crystal	space group	system	functional	remark	ΔE_sub [eV]
Ag6InSb	No. 123	Li(Ag) (next to 8 Ag, 2 In and 2 Sb), 1 in 24	r2SCAN	-	-0.76
ordered LaIn0.5Ga0.5	No. 123	Zn(Ga), 1 in 8	LDA	doubtful: it includes the strain energy of another functional's geometry	0.56
RuIr3	P63/mmc	Pd substituting for Ir, 1 in 18	MACE-MPA-0 (machine-learned potential)	-	0.57
In3AlAs2Sb2	No. 25	Se(As) (next to 4 In), 1 in 8	r²SCAN+SOC	doubtful: it includes the strain energy of another functional's geometry	0.12
H6AlO4I	No. 15	Te(I), 1 in 4	r2SCAN	-	2.44
Sc2InAlN4	Cmmm	Hf substituting for Sc, 1 in 8	PET-OMat-S (machine-learned potential)	-	-0.07
Ag5Cu2	No. 139	Mg(Ag) (site 3 of 3), 1 in 25	PBEsol	-	-0.68
KAuCdSe2	P-1	Ba substituting for K, 1 in 6	mBEEF	doubtful: it includes the strain energy of another functional's geometry	-0.32
Zr3RuZn2	No. 164	Ni(Zn), 1 in 12	r2SCAN	-	-0.05
CaCuO2	No. 123	Mo(Cu), 1 in 8	PBEsol	-	-1.34
Sn3Ge2Si2	No. 1	Al(Si) (next to 3 Ge and 1 Si), 1 in 8	r²SCAN+SOC	doubtful: it includes the strain energy of another functional's geometry	-0.27
TiAl2	No. 141	Co(Al) (next to 8 Al and 4 Ti), 1 in 16	SOGGA	-	0.29
Al8C3N4	No. 166	Cu(Al) (next to 1 C and 3 N), 1 in 24	optPBE-vdW	doubtful: it includes the strain energy of another functional's geometry	4.73
tantalum digermanide	No. 153	Ni(Ge), 1 in 18	HSE06	-	0.12
triclinic cupric tungstate	-	Nb(W), 1 in 4	r2SCAN	not the ground state; doubtful: two programs disagree under PBEsol	-0.25
Ag2GeSbS4	No. 31	As(S) (site 2 of 3), 1 in 16	PBEsol	doubtful: the cells may differ in a second way, such as a distortion that only some of them made, so their differences needn't come from the stated change	0.77